thermal ALD of Pt on Pt(111) using Pt(acac)2 and H2, doses: 10 Pa for 2 s then 100 Pa for 10 s, with 5 s purges, acac: acetylacetonate by a mean-field microkinetic model on optB88-vdW//rev-vdW-DF2 (worse than guessing on published processes) (remark: this model missed its lab check; the model has no sink for the precursor's carbon, so any that stays limits growth; self-limited growth) -> net growth per cycle of platinum at a deposition temperature of 300 °C 4.6 atoms/nm²